First-principles data

[r2SCAN] gadolinium tritelluride (GdTe₃), Se_Te center (6-fold site) in a sheet, 1 out of 24 (remark: doubtful): work function φ = 4.9 eV
[vdW-DF-C09] Sr3AgIn, (001) film, about 11 Å thick ({110} on the underlying tetragonal axes): work function φ = 2.0 eV
[LDA] Ru2CoCu (space group P-6m2), (11-20) surface, 7.8 Å film: work function φ = 4.4 eV
[r²SCAN+rVV10] Cr₂MoW₃(110) (space group P4/mmm, tetragonal), 4.3 Å thick film: work function φ = 4.7 eV
[HSE06] GaCaBa(101) (space group P4/nmm, tetragonal), 4.3 Å thick film: work function φ = 2.4 eV
[PBEsol] CuZr₄Sc(101) (space group P4/mmm, tetragonal), 12.3 Å thick film: work function φ = 3.4 eV
[BEEF-vdW] RuIn3, (100) film, about 7 Å thick, with Ga for the outermost In: work function φ = 4.3 eV
[r²SCAN+rVV10] V₂NiSe₄(010) (space group C2/m, monoclinic), 5.0 Å thick film: work function φ = 5.2 eV
[PBEsol] Mg2Ga (space group P-62m), (10-10) surface, 6.7 Å film: work function φ = 4.0 eV
[BEEF-vdW] Cu₂YLiP₂(10-10) (space group P-3m1, trigonal), 6.8 Å thick film: work function φ = 4.7 eV
[r2SCAN] zeta-V₄C₃(10-11), 12.5 Å thick film: work function φ = 4.8 eV
[vdW-DF2] Mg2Rh6C (space group Fm-3m), (111) surface, 18.1 Å film: work function φ = 5.0 eV
[r²SCAN+SOC] Hf₂C(001) (space group Fd-3m, cubic), 13.8 Å thick film: work function φ = 3.7 eV
[PBEsol] CaZn (space group Pm-3m), (110) surface, 5.1 Å film: work function φ = 3.0 eV
[PBEsol] MnBSi(010) (space group P2₁/m, monoclinic), 7.1 Å thick film: work function φ = 4.7 eV
[LDA] Ag₄Mg₂Sr, (100) surface slab, with a thickness of about 11 Å, orientation given in the ordered crystal's own axes: work function φ = 3.9 eV